Simulation summary

- tetragonal La$_2$MoSbSe$_2$ in P$\bar{4}$m2, tetragonal, under 2 GPa pressure: PET-OMat-S (machine-learned potential) volume 26.4 Å³/atom
- rhombohedral Rb$_4$CdAsP in R3m, rhombohedral: r²SCAN+D3(BJ) volume 40.8 Å³/atom
- rhombohedral HgSbS$_2$ in R$\bar{3}$m, rhombohedral: PBE volume 23.9 Å³/atom
- Li2NbPO6 in R3: PBE volume 9.8 Å³/atom